Crystal  Space group  System  Method  Remark  Result
BN  P-6m2  +3% uniaxial strain along [1-100]  GFN1-xTB (tight binding)  doubtful  m$_h$* (harmonic average over directions) 1.879 m_0
yttrium tantalate  Cmc2$_1$  -  optPBE-vdW  doubtful  m$_h$* (harmonic average over directions) 2.219 m_0
La$_2$AlLuO$_6$  Pm  uniaxially strained by -1% along [001]  PBEsol  doubtful  m$_h$* (harmonic average over directions) 2.000 m_0
Cu3BrI2  Imm2  -  r2SCAN  -  m$_h$* (harmonic average over directions) 0.554 m_0; polycrystalline shear modulus in the Voigt-Reuss-Hill approximation 14.54 GPa; Young's modulus (Voigt–Reuss–Hill average) 39.37 GPa; polycrystalline Poisson's ratio ν (Hill average) 0.354; v$_L$ (polycrystal) 3.377 km s⁻¹